Calculated properties

Calculations on GeLaRh(010) in C2/m (8.8-Å-thick slab) with r²SCAN+SOC yield an electron work function of 3.6 eV. With r2SCAN, we obtain for In5Sc4Ti(110) in P4/mmm (4.4-Å-thick slab) an electron work function of 3.7 eV. Calculations on PRuSr(100) in P4/nmm (8.0-Å-thick slab) with r²SCAN+SOC yield an electron work function of 3.4 eV. With r²SCAN+SOC, we obtain for a (001)-oriented film of Rh3Ti2 (thickness of about 8 Å, with substitution of the outermost Rh by Co) (remark: doubtful) an electron work function of 4.5 eV. With PBEsol, we obtain for Sb2Ti5Zn(101) in I4/mcm (6.9-Å-thick slab) an electron work function of 3.8 eV. Calculations on Zn3Zr2(100) in Fdd2 (9.3-Å-thick slab) with optPBE-vdW yield an electron work function of 3.9 eV. With HSE06, we obtain for Bi2In3Sr2(110) in C2/m (9.5-Å-thick slab) an electron work function of 3.2 eV. Calculations on the (001) surface of Co2Ge in P4/nmm (5.8 Å film) with HSE06 yield an electron work function of 4.7 eV. With BEEF-vdW, we obtain for the (10-10) surface of TiAl2 in P63/mmc (4.4 Å film) an electron work function of 4.3 eV. With MS0, we obtain for Ag6Al(11-20) in R-3 (7.6-Å-thick slab) an electron work function of 4.1 eV. With PBEsol, we obtain for Cu4Ni4Pt(100) in I4/mmm (3.8-Å-thick slab) an electron work function of 4.5 eV. Calculations on a (101) film of WGe2 (about 12 Å thick, with As for the outermost Ge) with MVS yield an electron work function of 5.0 eV. Calculations on Al2Ga3Y(10-10) in P-3m1 (7.8-Å-thick slab) with PBEsol yield an electron work function of 4.4 eV. Calculations on FeGeMn2(110) in F-43m (8.0-Å-thick slab) with HSE06 (remark: doubtful) yield an electron work function of 4.3 eV. With PBEsol, we obtain for the (001) surface of SnN2 in Pa-3 (7.6 Å film) an electron work function of 4.1 eV. With r2SCAN, we obtain for the (100) surface plane of niobium diarsenide (NbAs2) in C2/m (8.1-Å-thick slab) an electron work function of 4.8 eV.